DFT results

NaCuS4O14 (P2_1/c, monoclinic) by r²SCAN -> volume 13.9 Å³ per atom
ZrRhGa (P-62m, hexagonal) by r²SCAN -> reflectance (450 nm) 53 %, reflectance (550 nm) 54 %, reflectance (633 nm) 50 %, reflectance (650 nm) 49 %
Na3Mn3CrS8 (R-3m, rhombohedral) by r²SCAN -> plasma frequency 1.90 eV, rms Fermi velocity 3.07 ×10⁵ m/s, resistivity times mean free path 45.1 ×10⁻¹⁶ Ω m², lowest plasma frequency 0.95 eV, highest plasma frequency 2.23 eV, resistivity times mean free path along best axis 33.6 ×10⁻¹⁶ Ω m²
Na2PaCl6 (P4_2/mnm, tetragonal) by r²SCAN+rVV10 -> mean Bader basin volume (Na) 9.1 Å³, mean Bader basin volume (Pa) 19.7 Å³, mean Bader basin volume (Cl) 35.5 Å³
SrAu2ZnGa2 (P-3m1, trigonal) by r²SCAN -> states at the Fermi level 0.31 per eV per atom
Co3ZnAl4 (P4/mmm) by r²SCAN -> electrons per atom (filled shells, Co 3d) 8.1, band centre from the Fermi level (filled shells, Co 3d) -2.07 eV, electrons per atom (filled shells, Zn 3d) 9.9, band centre from the Fermi level (filled shells, Zn 3d) -8.45 eV, electrons per atom (filled shells, Al 3p) 2.5, band centre from the Fermi level (filled shells, Al 3p) -4.56 eV
Ba4Te2SeS (P2/m, monoclinic) by r²SCAN+rVV10 -> electrons per atom (filled shells, Ba 5p) 6.0, band centre from the valence band top (filled shells, Ba 5p) -12.39 eV, electrons per atom (filled shells, Te 5s) 1.8, band centre from the valence band top (filled shells, Te 5s) -9.16 eV, electrons per atom (filled shells, Te 5p) 5.4, band centre from the valence band top (filled shells, Te 5p) -0.85 eV
C22H38N2O6S2 (P-1) by r²SCAN+rVV10 -> mean Bader charge (C) 0.02 e, mean Bader charge (H) 0.09 e, mean Bader charge (O) -1.41 e, mean Bader charge (N) -1.10 e, mean Bader charge (S) 3.40 e
strontium magnesium fluoride (SrMgF4) (Cmcm, orthorhombic) by r²SCAN -> quadrupole coupling size (Mg) 4.93 MHz, highest NQR line (Mg) 1.48 MHz
SrAg2SnGe (I4mm, tetragonal) by r²SCAN -> field gradient Vzz (Sr) 1.46 ×10²¹ V/m², field gradient's asymmetry (Sr) 0.00, quadrupole coupling size (Sr) 10.8 MHz, highest NQR line (Sr) 1.79 MHz, field gradient Vzz (Ag) 2.26 ×10²¹ V/m², field gradient's asymmetry (Ag) 0.29
FeCo2 (P2/m) by r²SCAN -> field gradient Vzz (Fe) 1.57 ×10²¹ V/m², field gradient's asymmetry (Fe) 0.61
Na2MnSi2O6 (Pnnm, orthorhombic) by HSE06 -> calculated band gap 3.66 eV
Y4Mg3Fe2 (P2/m) by r²SCAN -> plasma frequency 2.78 eV, rms Fermi velocity 3.12 ×10⁵ m/s, resistivity times mean free path 22.3 ×10⁻¹⁶ Ω m², lowest plasma frequency 2.34 eV, highest plasma frequency 3.01 eV, resistivity times mean free path along best axis 19.9 ×10⁻¹⁶ Ω m²
Rb3Cr(O2)4 (I-42m, tetragonal) by r²SCAN -> bulk over shear modulus 2.16, longitudinal sound speed 3.91 km/s, transverse sound speed 2.09 km/s, mean sound speed 2.34 km/s, Debye temperature 277 K, minimum lattice thermal conductivity 0.72 W/(m K)
BiGa2IrO8 (Cmmm) by r²SCAN shifted to the HSE06 gap -> refractive index at long wavelengths 2.57, electronic permittivity 6.61, refractive index at 589 nm 3.04, birefringence at long wavelengths 0.362, birefringence at 589 nm 0.580, onset of direct absorption at 1 per μm 2.01 eV
In2AsSe (P4/mmm) by r²SCAN -> nearest neighbours (In–As) 2.86 Å, nearest neighbours (In–Se) 2.86 Å
BaMnBr6 (C2/c, monoclinic) by r²SCAN+U+rVV10 -> calculated least direct gap 0.42 eV
CrNi2 (Cmcm, orthorhombic) by r²SCAN -> electrons per atom (filled shells, Cr 3d) 5.1, band centre from the Fermi level (filled shells, Cr 3d) -2.42 eV, electrons per atom (filled shells, Ni 3d) 8.8, band centre from the Fermi level (filled shells, Ni 3d) -2.18 eV
CoV2S6 (C2/m, monoclinic) by r²SCAN+rVV10 -> field gradient Vzz (Co) -5.75 ×10²¹ V/m², field gradient's asymmetry (Co) 0.38, quadrupole coupling size (Co) 58.4 MHz, highest NQR line (Co) 12.3 MHz, field gradient Vzz (V) -1.88 ×10²¹ V/m², field gradient's asymmetry (V) 0.62
BaH2 (P63/mmc) by r²SCAN -> mean Bader basin volume (Ba) 26.4 Å³, mean Bader basin volume (H) 12.4 Å³
AgCuAl2S4 (I-42m, tetragonal) by r²SCAN -> mean Bader basin volume (Ag) 20.8 Å³, mean Bader basin volume (Cu) 14.1 Å³, mean Bader basin volume (Al) 5.4 Å³, mean Bader basin volume (S) 28.0 Å³
YFePd6 (P4/mmm, tetragonal) by r²SCAN -> unscreened plasma energy of free electrons 3.88 eV, least unscreened plasma energy over polarisations 3.67 eV, lowest plasmon 8.64 eV, sunlight absorbed by an opaque piece 41 %, daylight through a 10 nm film 21 %, width of hyperbolic range 0.00 eV
Ba2MgRh4Sb3 (P-4m2, tetragonal) by r²SCAN -> net spin moment (with spin-orbit coupling) 0.75 μB per formula unit
Ba2RhPdSn4 (Amm2, orthorhombic) by r²SCAN (remark: metallic, and in good metals electrons carry most of the heat) -> bulk over shear modulus 2.52, longitudinal sound speed 3.43 km/s, transverse sound speed 1.75 km/s, mean sound speed 1.96 km/s, Debye temperature 194 K, minimum lattice thermal conductivity 0.42 W/(m K)